Computed values

crystal & case & theory & remark & result \\
\hline
interstitial H near the interface of SiO2 on the polar faces of GaN & interface 1: amorphous SiO2 on the (0001) Ga-terminated face of GaN, site 1.8 Å into the SiO2, bonded to 1 O at q = +1, to 1 Si at q = -1 & HSE & one site in one model; its depth differs with its charge & net spin moment of the cell at charge +1 0.00 μ_B; d_min of the H atom (bond to O, q = +1) 0.966 Å; IAO charge of the H atom, charge state +1 0.46 e \\
a C dangling bond (backed by three Si) with added SH near the interface of SiO2 on the polar faces of 4H-SiC & 1.0 Å into the 4H-SiC from interface 2, the C face, (000-1), of 4H-SiC against SiO2 & HSE & one site in one model; its depth differs with its charge & net spin moment of the cell at charge 0 0.00 μ_B \\
an O vacancy with added H near the interface of amorphous HfO2 on amorphous Al2O3 & 0.9 Å into the amorphous Al2O3 from interface 1 & HSE & one site in one model & net spin moment of the cell at charge 0 1 μ_B; d_min of the H atom (bond to Al, q = 0) 1.705 Å; IAO charge of the H atom, charge state 0 -0.26 e; largest atomic Hirshfeld spin population, on Hf, charge state 0 0.58 μ_B \\
C on O's site with added H near the interface of amorphous Al2O3 on β-Ga2O3(-201) & at a depth of 0.8 Å inside the β-Ga2O3, measured from interface 1 & HSE & one site in one model; the passivant doesn't stay bonded at the defect & net spin moment of the cell at charge +1 0.00 μ_B \\
nitrogen substituting for oxygen near the interface of amorphous Al2O3 on amorphous InGa3Zn2O8 & z = 1.1 Å into a-InGa3Zn2O8 (z = 0 at interface 1), bonding neighbors: 2 Ga, 1 In & HSE & one site in one model & net spin moment of the cell at charge -1 0.00 μ_B; d_min of the N atom (bond to Ga, q = -1) 1.891 Å; IAO charge of the N atom, charge state -1 -0.92 e \\
nitrogen substituting for oxygen near the interface of amorphous SiO2 on amorphous InGaZnO4 & site in the amorphous InGaZnO4 film, 3.0 Å off interface 1, bonds to 1 gallium, 1 indium and 2 zinc & HSE & one site in one model & net spin moment of the cell at charge -1 0.00 μ_B; d_min of the N atom (bond to Ga, q = -1) 1.870 Å; IAO charge of the N atom, charge state -1 -1.30 e \\
normal Ge–Ge bond carrying an added F atom close to the Ge(001)/GeO2 interface & 1.1 Å from interface 1 on the Ge side & HSE & one site in one model & net spin moment of the cell at charge -1 0.00 μ_B; d_min of the F atom (bond to Ge, q = -1) 1.849 Å; IAO charge of the F atom, charge state -1 -0.59 e \\
P vacancy near the HfO2/In-terminated InP(001) interface & 4.9 Å into the InP from interface 2, the lower cation-terminated (001) face of InP against HfO2, at a site bonded to 4 In & HSE & one site in one model & net spin moment of the cell at charge +1 0.00 μ_B; shortest In···In separation across the vacancy, charge state +1 3.15 Å \\
V_O near the interface of orthorhombic HfO2 with its (100) face on amorphous SiO2 & 3.0 Å deep on the o-HfO2 side of interface 2, site bound to 4 Hf & HSE & one site in one model & net spin moment of the cell at charge +1 1 μ_B; shortest Hf···Hf separation across the vacancy, charge state +1 3.54 Å; largest atomic Hirshfeld spin population, on Hf, charge state +1 0.21 μ_B \\
a Ga vacancy near the interface of SiO2 on the polar faces of Al0.25Ga0.75N & 5.8 Å into the Al0.25Ga0.75N from interface 1, the metal face, (0001), of Al0.25Ga0.75N against SiO2, at a site bonded to 4 N & HSE & one site in one model & net spin moment of the cell at charge -3 0.00 μ_B; shortest N···N separation across the vacancy, charge state -3 3.53 Å \\
regular As–As bond with an extra F near the interface of As-terminated GaAs(001) capped by Al2O3 & distance from interface 1 1.0 Å, within GaAs, upper (001) face ending in As and adjoining Al2O3 & HSE & one site in one model; the passivant doesn't stay bonded at the defect; the defect moves or rebonds away from this site & net spin moment of the cell at charge -1 0.00 μ_B; d_min of the F atom (bond to Al, q = -1) 1.643 Å; IAO charge of the F atom, charge state -1 -0.57 e \\
gallium vacancy in the vicinity of the interface between a pseudomorphic Al0.5Ga0.5N layer and GaN(0001) & 1.6 Å into Al0.5Ga0.5N from interface 1, Ga-face (0001) GaN against Al0.5Ga0.5N, site bonded to 4 N & HSE & one site in one model & net spin moment of the cell at charge 0 3 μ_B; shortest N···N separation across the vacancy, charge state 0 3.44 Å; largest atomic Hirshfeld spin population, on N, charge state 0 0.62 μ_B \\